First-principles data

At the HSE06 hybrid DFT level, the (100) intermetallic Ti5MoCu2 surface (space group I4/mmm, tetragonal) (11.1 Å film) (remark: doubtful: it includes the strain energy of another functional's geometry) shows a specific surface energy of 2.05 J/m².
At the r2SCAN meta-GGA level, a substitutional sulfur impurity at the phosphorus site in Ti8C3P2N3 (space group P-3m1, trigonal) (16.7% S) shows an a of 3.098 Å, a c-axis lattice parameter of 21.22 Å, a doped-site bond distance d_avg, averaged over the 6 nearest neighbours of 2.497 Å and a change in average atomic volume of -0.038 %.
At the r2SCAN meta-GGA level, MoRu2Ni2 (space group I4mm) shows an a of 2.629 Å and a c-axis lattice parameter of 18.44 Å.
At the r2SCAN meta-GGA level, BaAu3Ge (space group P4/nmm) shows a ΔE_f of -0.59 eV/atom.